With GFN1-xTB (tight binding), we obtain for GaAl3As3Sb in Imm2 a relative energy vs. R3m ordering of -7.934 meV/atom.